formula	symmetry	case	functional	remark	result	expt.
Cs2SrPb2Se2S2	C2/m	-	r2SCAN	-	softest optical mode frequency at q = 0 (negative if unstable) 25.74 cm^-1; ⟨ε<sub>∞</sub>⟩ 5.136; isotropically averaged refractive index n(λ → ∞) 2.266	-
orthorhombic MgO<sub>2</sub>	Pnnm, #58	-	HSE06+BSE	-	E<sub>B</sub> of the lowest-lying direct exciton 3.445 eV	-
monoclinic Ca<sub>4</sub>TeSI<sub>2</sub>	P2/m, #10	-	r2SCAN-L	doubtful: it includes the strain energy of another functional's geometry	formation energy from the elements -1.63 eV atom⁻¹	-
TiNiAl2	Cmcm	-	HISS	doubtful: the average over energy may be far from the value at the Fermi level itself, and can even change the other way	electronic DOS in a window of about ±0.2 eV centered on the Fermi energy 0.332 states/eV per atom	-
monoclinic Y<sub>3</sub>PdAg<sub>2</sub>	C2/m, #12	-	PBEsol	-	electronic DOS in a window of about ±0.4 eV centered on the Fermi energy 0.722 states/eV per atom	-
rhombohedral ordered In<sub>0.6</sub>Ga<sub>0.4</sub>As<sub>0.8</sub>Sb<sub>0.2</sub>	R3m, #160	(0001)-plane biaxial strain: +2%	PBEsol	-	strain energy per atom 7.392 meV atom⁻¹; mean in-plane normal stress in the tension-positive convention 2.107 GPa	-
Cd2Hg3Se5	R3m	-	PET-MAD-S 1.6+D3(BJ) (machine-learned potential)	-	formation energy from the elements -0.44 eV atom⁻¹	-
orthorhombic CuInSSe	I2<sub>1</sub>2<sub>1</sub>2<sub>1</sub>, #24	uniaxial strain ε = -0.75% along [001]	r2SCAN	-	lattice constant a 5.670 angstrom; unit cell dimension b 5.679 angstrom; length of lattice vector c 11.33 angstrom; crystal density 5.271 g/cm3; mean distance to the closest neighbouring atom 2.385 angstrom; distance from indium to the closest atom in its first coordination shell 2.516 angstrom	-
tetragonal TiCo<sub>2</sub>Al<sub>2</sub>	I4/mmm, #139	under an applied pressure of 6 GPa	PBEsol+DMFT	-	largest persistent d-electron local moment in the paramagnet 0.528 μB; largest instantaneous d-electron local moment 1.659 μB; m*/m<sub>band</sub> 1.812	-
triclinic Ag<sub>2</sub>AlBTe<sub>3</sub>Se	P1, #1	-	LDA	doubtful: it includes the strain energy of another functional's geometry	formation energy from the elements -0.09 eV atom⁻¹	-
orthorhombic AlTaO<sub>4</sub>	Cmmm, #65	-	PBEsol	-	crystal density 7.269 g/cm3; mean distance to the closest neighbouring atom 1.942 angstrom; lattice constant a 6.390 angstrom; unit cell dimension b 6.517 angstrom; length of lattice vector c 2.983 angstrom; mean bond length between the Al site and its 6 nearest neighbours 1.935 angstrom	AlTaO4 (alumotantite, Pbcn): density 7.47 g/cm³
rhombohedral LiAuH<sub>2</sub>	R-3m, #166	-	vdW-DF2	-	average volume per atom 12.2 Å³ per atom	-
trigonal ordered InP<sub>0.75</sub>As<sub>0.25</sub>	P3m1, #156	uniaxial strain ε = +1.6% along [0001]	PET-MAD-S 1.6 (machine-learned potential)	-	average volume per atom 26.6 Å³ per atom	-
triclinic BaB<sub>2</sub>SiS<sub>6</sub>	P1, #1	-	r2SCAN	-	softest optical mode frequency at q = 0 (negative if unstable) 81.56 cm^-1	-
hexagonal Ti<sub>4</sub>Al<sub>3</sub>	P6/mmm, #191	-	EAM (force field)	doubtful: it relaxed to a cell whose proportions differ from the given one's by over 8%; without LO-TO splitting	highest-frequency Γ mode without LO–TO splitting 410 cm^-1	-
hexagonal Ti<sub>4</sub>AuSnC<sub>2</sub>	P-6m2, #187	-	HSE06	-	average volume per atom 14.2 Å³ per atom	-
orthorhombic ZnThN<sub>2</sub>	Pmmn, #59	-	revTPSS	doubtful: it includes the strain energy of another functional's geometry	formation energy from the elements -0.84 eV atom⁻¹	-
B2AsSb	R3m	+1.6% biaxial strain in the (0001) plane	HSE06	-	theoretical minimum direct energy gap 1.819 eV	-
monoclinic Ag<sub>2</sub>Ga<sub>2</sub>GeO<sub>6</sub>	C2/m, #12	-	B3LYP	-	θ<sub>D</sub> from elastic constants 363.3 K	-
orthorhombic CaZn<sub>2</sub>AlSi	Imm2, #44	-	HSE06	-	bulk elastic modulus 68 GPa	-
tetragonal MgZn<sub>2</sub>Se<sub>3</sub>	P-4m2, #115	-	PET-OMAD-S (machine-learned potential)	-	elastic stiffness constant C<sub>44</sub> 26.72 GPa; ν<sub>H</sub> 0.331; longitudinal acoustic velocity (polycrystalline average) 4.277 km/s; transverse wave speed c<sub>T</sub> in a polycrystalline solid 2.152 km/s; θ<sub>D</sub> from elastic constants 250.6 K	-
rhombohedral Ti<sub>2</sub>Mn<sub>3</sub>Fe	R-3m, #166	-	r2SCAN	doubtful	net magnetic moment μ 0.90 μB/atom	-
trigonal HfSiC<sub>2</sub>	P3m1, #156	-	OFR2	-	average volume per atom 13.1 Å³ per atom	-
cubic TaMnFeSn	F-43m, #216	-	RPA@r2SCAN	-	formation energy from the elements -0.15 eV atom⁻¹	-